{"formula": "O vacancy near the interface of monoclinic ZrO2(001) on amorphous SiO2", "case": "d = 5.9 Å from interface 2 into the monoclinic ZrO2 layer, site with 3 Zr nearest neighbours", "xc": "HSE", "remark": "one site in one model; this method missed its lab check", "isotropic hyperfine coupling constant A_iso of the 91Zr nucleus with the most spin density, charge state -1 [MHz]": -23.6}
{"formula": "V_O–2H complex near the o-Hf0.5Zr0.5O2(100)/a-SiO2 interface", "case": "5.9 Å from interface 1, on the orthorhombic Hf0.5Zr0.5O2 side", "xc": "HSE", "remark": "one site in one model; this method missed its lab check", "isotropic hyperfine coupling constant A_iso of the 91Zr nucleus with the most spin density, charge state -3 [MHz]": 35.6}